When InAs (space group F-43m) doped with 5.6×10²⁰ cm⁻³ Zr occupying 3.12% of the In sublattice (periodic array of neutral dopants, at the undoped r2SCAN+rVV10 lattice, site symmetry 222, no spin-orbit coupling) is calculated with TASK on r²SCAN geometries (remark: not checked against measurements; another form is close in energy, and other methods may prefer it; the band is ill-defined at some k-points; dopant states pin the Fermi level, so the carrier count is an estimate), the height of the Fermi level above the conduction band bottom is 0.451 eV.

We ran TASK on r²SCAN geometries on cubic SrTiO$_{3}$ (Pm-3m) with H at 2.08% of the O positions and a dopant density of 1.0 × 10²¹ /cm³ (periodic array of neutral dopants, at the undoped r2SCAN lattice, no spin-orbit coupling) (remark: not checked against measurements) and found that its height of the Fermi level above the conduction band bottom is 0.135 eV.

When InGaZnO$_{4}$ (R3m) with [Ti_In] = 4.9×10²⁰ cm⁻³ (4% of all In sites) (crystal with Ga and Zn in separate layers, periodic array of neutral dopants, at the undoped r2SCAN lattice, no spin-orbit coupling) is calculated with DFT (r2SCAN) (remark: not checked against measurements), the height of the Fermi level above the conduction band bottom is 0.735 eV.

When C-substituted BP (F-43m, B-site dopant fraction 6.25%, dopant concentration 2.7×10²¹ cm⁻³) (periodic array of neutral dopants, at the undoped r2SCAN lattice, no spin-orbit coupling) is calculated with DFT (r2SCAN) (remark: not checked against measurements), the E$_{F}$ relative to the CB edge (undoped host, equal number of excess electrons, jellium countercharge) is 0.469 eV.

We ran LAK on r²SCAN geometries on heavily doped InGaZnO$_{4}$ (R3m) in which 1.4×10²¹ boron atoms per cm³ replace 11.1% of the zinc atoms (crystal with Ga and Zn in separate layers, periodic array of neutral dopants, at the undoped r2SCAN lattice, site symmetry m, no spin-orbit coupling) (remark: not checked against measurements; another form is close in energy, and other methods may prefer it) and found that its height of the Fermi level above the conduction band bottom is 1.293 eV.

When bulk ZnO (P63mc) in which arsenic occupies 6.25% of the zinc positions (impurity density 2.6×10²¹ cm⁻³) (periodic array of neutral dopants, at the undoped r2SCAN lattice, site symmetry m, no spin-orbit coupling) is calculated with LAK on r²SCAN geometries (remark: not checked against measurements), the height of the Fermi level above the conduction band bottom for rigid-band doping of the pure crystal to the same free-electron density is 1.737 eV and the DOS at the Fermi level in the rigid-band approximation (undoped host, same electron density) is 3.3e+21 per eV per cm³.

When bromine-doped γ-InSe, R3m, with Br substituting for 2% of the Se atoms (3.4×10²⁰ /cm³) (bulk layered crystal, periodic array of neutral dopants, site beside 3 In (in its layer's upper half, along z), at the undoped r2SCAN+rVV10 lattice, site symmetry 3m, no spin-orbit coupling) is calculated with r²SCAN on r²SCAN+rVV10 geometries (remark: not checked against measurements; another form is close in energy, and other methods may prefer it), the height of the Fermi level above the conduction band bottom for rigid-band doping of the pure crystal to the same free-electron density is 0.726 eV and the DOS at the Fermi level in the rigid-band approximation (undoped host, same electron density) is 3.5e+21 per eV per cm³.

We ran HSE06 on r²SCAN geometries on cubic SrTiO$_{3}$ (Pm-3m) with F at 2.08% of the O positions and a dopant density of 1.0 × 10²¹ /cm³ (periodic array of neutral dopants, at the undoped r2SCAN lattice, no spin-orbit coupling) (remark: not checked against measurements; forms that distort the whole host were lower) and found that its height of the Fermi level above the conduction band bottom for rigid-band doping of the pure crystal to the same free-electron density is 0.167 eV and its DOS at the Fermi level in the rigid-band approximation (undoped host, same electron density) is 1.1e+22 per eV per cm³.

We ran HSE06 on r²SCAN geometries on Ge-substituted BAs (F-43m, B-site dopant fraction 3.12%, dopant concentration 1.1×10²¹ cm⁻³) (periodic array of neutral dopants, at the undoped r2SCAN lattice, no spin-orbit coupling) (remark: not checked against measurements) and found that its height of the Fermi level above the conduction band bottom is 0.284 eV.

When silicon-doped P6₃mc InN with 2.78% substitution on the indium sublattice (8.9×10²⁰ dopant atoms/cm³) (periodic array of neutral dopants, at the undoped r2SCAN lattice, no spin-orbit coupling) is calculated with LAK on r²SCAN geometries (remark: not checked against measurements), the height of the Fermi level above the conduction band bottom for rigid-band doping of the pure crystal to the same free-electron density is 1.516 eV and the DOS at the Fermi level in the rigid-band approximation (undoped host, same electron density) is 1.6e+21 per eV per cm³.

When BAs (space group F-43m) doped with 5.7×10²⁰ cm⁻³ Te occupying 1.56% of the As sublattice (periodic array of neutral dopants, at the undoped r2SCAN lattice, no spin-orbit coupling) is calculated with DFT (r2SCAN) (remark: not checked against measurements), the E$_{F}$ relative to the CB edge (undoped host, equal number of excess electrons, jellium countercharge) is 0.199 eV.

We ran LAK on r²SCAN geometries on hexagonal wurtzite CdS (P6₃mc) containing 2.8×10²⁰ Ga per cm³ on Cd sites, 1.39% of them (periodic array of neutral dopants, at the undoped r2SCAN+rVV10 lattice, no spin-orbit coupling) (remark: not checked against measurements) and found that its height of the Fermi level above the conduction band bottom for rigid-band doping of the pure crystal to the same free-electron density is 0.625 eV and its DOS at the Fermi level in the rigid-band approximation (undoped host, same electron density) is 8.5e+20 per eV per cm³.

We ran DFT (r2SCAN) on oxygen-doped P6₃mc AlN with 1.39% substitution on the nitrogen sublattice (6.7×10²⁰ dopant atoms/cm³) (periodic array of neutral dopants, at the undoped r2SCAN lattice, no spin-orbit coupling) (remark: not checked against measurements; the sampled k-points may miss some valleys) and found that its E$_{F}$ relative to the CB edge (undoped host, equal number of excess electrons, jellium countercharge) is 0.736 eV.

We ran HSE06 on r²SCAN geometries on Zn2SnO4 (P4122) with Ta on 25% of the Sn sites (3.1×10²¹ cm⁻³) (periodic array of neutral dopants, at the undoped r2SCAN lattice, no spin-orbit coupling) (remark: not checked against measurements) and found that its E$_{F}$ relative to the CB edge (undoped host, equal number of excess electrons, jellium countercharge) is 2.056 eV.

When 4H-SiC (space group P6₃mc) with 1.56% of the C atoms replaced by Bi (7.6×10²⁰ cm⁻³) (periodic array of neutral dopants, site beside 4 Si (hexagonal), at the undoped r2SCAN lattice, site symmetry 3m, no spin-orbit coupling) is calculated with DFT (r2SCAN) (remark: not checked against measurements; another form is close in energy, and other methods may prefer it), the height of the Fermi level above the conduction band bottom for rigid-band doping of the pure crystal to the same free-electron density is 0.290 eV and the DOS at the Fermi level in the rigid-band approximation (undoped host, same electron density) is 5.7e+21 per eV per cm³.

When Te-substituted AlAs (F-43m, As-site dopant fraction 6.25%, dopant concentration 1.4×10²¹ cm⁻³) (periodic array of neutral dopants, at the undoped r2SCAN lattice, no spin-orbit coupling) is calculated with TASK on r²SCAN geometries (remark: not checked against measurements), the height of the Fermi level above the conduction band bottom for rigid-band doping of the pure crystal to the same free-electron density is 0.521 eV and the DOS at the Fermi level in the rigid-band approximation (undoped host, same electron density) is 4.7e+21 per eV per cm³.